Computed values

| crystal | space group | system | theory | result |
|---|---|---|---|---|
| CsTlZnB2O5 | P-1, triclinic | - | r²SCAN | G 9 GPa; elastic modulus (E) 23 GPa |
| LiP3H2 | Cc | start: r²SCAN | GW (G0W0 from r2SCAN) | calculated E_gap 3.42 eV |
| neodymium tantalate (NdTaO4) | P21/c, monoclinic | - | r²SCAN | calculated density 7.76 g cm⁻³; decomposition energy (negative if stable) 128 meV/atom |
| CrFeCo2 | Ama2, orthorhombic | - | r²SCAN | average volume per atom 11.5 Å3/atom |